compound & case & functional & remark & result \\
\hline
c-CeO2(100) (fluorite, Fm-3m, free-standing slab, 6 cation layers) & 1 O_ads (peroxide)/29 Å² on each face & r2SCAN+rVV10 & not checked against measurements & avg. bond length of surface O (CN = 2) 2.14 Å; mean QTAIM charge of surface O with 2 nearest-neighbour cations -1.08 e; avg. bond length of surface O (CN = 4) 2.36 Å; mean QTAIM charge of surface O with 4 nearest-neighbour cations -1.22 e; mean bond length of peroxide O bound to 2 cations at the surface 2.39 Å; mean Bader charge of O in surface peroxide (O–O) units bound to 2 cations -0.59 e \\
vacuum-separated Hf0.5Zr0.5O2 (010) slab containing 6 cation layers and constructed from the monoclinic structure (space group P21/c) & alternating Hf/Zr planes, under +3% in-plane biaxial strain, no adsorbates & r2SCAN+rVV10 & not checked against measurements & avg. bond length of surface O (CN = 2) 2.01 Å; mean QTAIM charge of surface O with 2 nearest-neighbour cations -1.25 e; avg. bond length of surface O (CN = 4) 2.26 Å; mean QTAIM charge of surface O with 4 nearest-neighbour cations -1.38 e \\